Crystal; System; Functional; Remark; Electron affinity (vertical) [eV]; Adiabatic electron affinity [eV]
gaseous MnO3; name: manganese trioxide; r2SCAN-D4//ωB97X-D3(BJ); not checked against measurements; 3.11; 3.22